DFT results

Formula; Symmetry; System; Method; Remark; Result
TiMo3S4Se4; P3m1, No. 156; Br-for-S substitution (Br_S) (site 1 of 4), 1 in 16; MVS; -; average DOS within approximately ±0.4 eV of the Fermi level 0.243 states/eV per atom
GaAlSb2; Pmn21, No. 31; -; LAK; -; me* 0.17 m_0
Sc7RuN8; P4/mmm, No. 123; far pair; MACE-MPA-0 (machine-learned potential); -; pair interaction energy (negative = attractive) 0.337 eV
Y3Pt2AgIn3; P-62m, No. 189; -; DFT-PBEsol; without LO-TO splitting; highest-frequency Γ mode without LO–TO splitting 175 cm^-1
nickel monoselenide (NiSe); P63/m, No. 176; (0001) surface, 5.6 Å film; r²SCAN+rVV10; -; specific surface energy 0.61 J/m^2
TaRuRhGa; I-4m2, No. 119; (100) surface, 10.3 Å film; r²SCAN+SOC; -; specific surface energy 2.58 J/m^2
HgZnS2; Pna21, No. 33; (010) surface, 4.0 Å film; DFT-HSE06; -; ionisation energy 6.63 eV
AgCuAl2Te4; I-42m, No. 121; -; HSEsol; -; me* 0.15 m_0